Computed values

crystal, space group, functional, result
KTl2ReF8, P2/m, r²SCAN, rhenium 5d occupation number per atom 4.0; VBM-referenced center of mass of the occupied Re 5d partial DOS -4.99 eV; fluorine 2p occupation number per atom 5.6; VBM-referenced center of mass of the occupied F 2p partial DOS -4.53 eV
VWPt14, P4/mmm, r²SCAN, vanadium 3d occupation number per atom 3.7; normalized first moment of the occupied V 3d projected density of states about E_F -2.32 eV; tungsten 5d occupation number per atom 4.7; normalized first moment of the occupied W 5d projected density of states about E_F -4.05 eV; platinum 5d occupation number per atom 8.9; normalized first moment of the occupied Pt 5d projected density of states about E_F -3.62 eV
Ca3PtSn5, "P-62m, hexagonal", r²SCAN, platinum 5d occupation number per atom 9.2; normalized first moment of the occupied Pt 5d projected density of states about E_F -3.59 eV; tin 5s occupation number per atom 1.6; normalized first moment of the occupied Sn 5s projected density of states about E_F -7.42 eV; tin 5p occupation number per atom 3.1; normalized first moment of the occupied Sn 5p projected density of states about E_F -2.93 eV
DyIn2Ni, "Cmcm, orthorhombic", r²SCAN, dysprosium 5d occupation number per atom 2.2; normalized first moment of the occupied Dy 5d projected density of states about E_F -2.25 eV; nickel 3d occupation number per atom 8.9; normalized first moment of the occupied Ni 3d projected density of states about E_F -1.71 eV; indium 5s occupation number per atom 1.1; normalized first moment of the occupied In 5s projected density of states about E_F -6.04 eV
AuBr2Cl2K2, "Fmmm, orthorhombic", r²SCAN+rVV10, chlorine 3p occupation number per atom 5.6; VBM-referenced center of mass of the occupied Cl 3p partial DOS -3.39 eV
Ga3Rb, "I-4m2, tetragonal", r²SCAN, rubidium 4p occupation number per atom 6.0; VBM-referenced center of mass of the occupied Rb 4p partial DOS -12.73 eV; gallium 4s occupation number per atom 1.1; VBM-referenced center of mass of the occupied Ga 4s partial DOS -6.29 eV; gallium 4p occupation number per atom 2.2; VBM-referenced center of mass of the occupied Ga 4p partial DOS -3.08 eV
Al9Pt3Sr, "R32, rhombohedral", r²SCAN, platinum 5d occupation number per atom 9.0; normalized first moment of the occupied Pt 5d projected density of states about E_F -4.60 eV; aluminum 3p occupation number per atom 2.2; normalized first moment of the occupied Al 3p projected density of states about E_F -3.57 eV
SrAg2GaSn, Imm2, r²SCAN, tin 5s occupation number per atom 1.5; normalized first moment of the occupied Sn 5s projected density of states about E_F -7.47 eV; tin 5p occupation number per atom 3.1; normalized first moment of the occupied Sn 5p projected density of states about E_F -2.85 eV
BiCuYb, "P63mc, hexagonal", r²SCAN, ytterbium 5d occupation number per atom 1.9; ytterbium 4f occupation number per atom 13.8; normalized first moment of the occupied Yb 4f projected density of states about E_F -0.36 eV; copper 3d occupation number per atom 9.8; normalized first moment of the occupied Cu 3d projected density of states about E_F -3.54 eV; bismuth 6s occupation number per atom 1.5
Cr2ScTe4, "C2/m, monoclinic", r²SCAN+rVV10, tellurium 5p occupation number per atom 4.6; normalized first moment of the occupied Te 5p projected density of states about E_F -3.30 eV
La3CuSe6, P21/m, r²SCAN+rVV10, lanthanum 5d occupation number per atom 1.8; lanthanum 4f occupation number per atom 0.2; VBM-referenced center of mass of the occupied La 4f partial DOS -1.52 eV; copper 3d occupation number per atom 9.7; VBM-referenced center of mass of the occupied Cu 3d partial DOS -1.74 eV; selenium 4p occupation number per atom 4.6
elpasolite Cs2F6KYb, -, r²SCAN, cesium 5p occupation number per atom 5.9; VBM-referenced center of mass of the occupied Cs 5p partial DOS -6.79 eV; potassium 3p occupation number per atom 6.0; VBM-referenced center of mass of the occupied K 3p partial DOS -11.04 eV; ytterbium 5d occupation number per atom 1.1; VBM-referenced center of mass of the occupied Yb 5d partial DOS -3.70 eV